LAK on r2SCAN geometries gives an O atom (bonded to 1 In and 2 Zn; to 2 In and 2 Zn without the defect; 1.59 Å from the defect) at interstitial H (charge -1; as a hydroxyl; nearest metals In at 2.6 Å, Zn at 2.7 Å, In at 2.8 Å, Zn at 2.8 Å and Zn at 2.9 Å) in a-InZnO (In:Zn = 1:2) (remark: such values missed their lab check; a learned potential made the glass; metals trap two of the electrons, and in HSE06 such forms are almost never as stable as charge +1; includes a lasting rearrangement of the glass) a ¹⁷O quadrupolar coupling constant C_Q of -2.58 MHz. optB88-vdW//rev-vdW-DF2 gives the reaction Ru(dmbd)(CO)2* → Ru(dmbd)(CO)* + CO* on Al-terminated RuAl(100) (dmbd: 2,3-dimethylbutadiene) (remark: this method puts whole depositions too far uphill) a ΔE_r (each adsorbed species calculated separately) of -0.12 eV. ωB97M-V/SMD//B3LYP-D4 predicts that OH⁻ attack on Ge(SiH3)2F–H (molecular model of SiGe) in water with rupture of the Ge–H bond (3 additional explicit H₂O, etchant at 1 mol L⁻¹, associative reaction path) (remark: this method missed its lab check) has a Gibbs free energy of the reactant complex relative to the separated reactants at 25 °C of 30.3 kJ mol⁻¹, a Gibbs free energy change for forming the intermediate adduct from the separated reactants at 25 °C of -10.6 kJ mol⁻¹, a ΔG‡ of TS2 measured from the separated reactants at 25 °C (Ge–H scission and 2 H transfers) of 93.0 kJ mol⁻¹ and a product-complex free energy at 25 °C, referenced to the free reactants of -22.7 kJ mol⁻¹. optB88-vdW//rev-vdW-DF2 gives adsorbed Si2H6 + adsorbed F → adsorbed SiH3SiH2 + adsorbed HF on Si-terminated Mo3Si(110) (remark: the same calculation in rev-vdW-DF2 missed its lab check; an adsorbate has partly split) an activation energy relative to the separately adsorbed reactants of 1.31 eV. HSE06 (partly with r2SCAN force constants) + T-matrix and Boltzmann transport gives interstitial Ni in C (Fd-3m) (neutral, 1e20 defects/cm³) (remark: the same calculation in r2SCAN missed its lab check; from a small supercell, whose images affect the defect strongly; rough, as an atom is too loosely held to be harmonic) an average rate of phonon scattering by defects at 4 THz of 43 ns⁻¹, an average rate of phonon scattering by defects at 6 THz of 310 ns⁻¹, an average rate of phonon scattering by defects at 8 THz of 67 ns⁻¹, an average rate of phonon scattering by defects at 12 THz of 80 ns⁻¹, an average rate of phonon scattering by defects at 16 THz of 160 ns⁻¹ and an average rate of phonon scattering by defects at 24 THz of 170 ns⁻¹. r2SCAN+SOC predicts that LuAgPb intermetallic (P-62m) (r2SCAN-relaxed structure) has a Fermi velocity averaged over the Fermi surface of 4.19 ×10⁵ m/s. ωB97M-V//ωB97X-D3(BJ) gives an intermediate of the gas-phase reaction Zr(N(CH3)2)4 + cyclo[NHSiH2NHSiH2] → Zr(NHSiH2NHSiH2N(CH3)2)(N(CH3)2)3 (singlet, with both the old and the new bonds; second reactant: a molecular model of a silazane ring of two Si; surface modeled: silicon nitride) (remark: not checked against measurements; a structure keeps a stray imaginary mode) a ΔH_298 with respect to the isolated reactants of -78.6 kJ mol⁻¹. r2SCAN gives a defect pair of interstitial O and Si substituting for Ga in InGaZnO4 (IGZO) (P2/m) (Ga and Zn ordered in rows, charge +1, on the O site with 1 Ga at 1.94 Å and 3 In at 2.21 to 2.23 Å, atom: Si with 5 O at 1.70 to 1.81 Å, part of the defect) a ground-state Bader charge of Si of 3.21 e.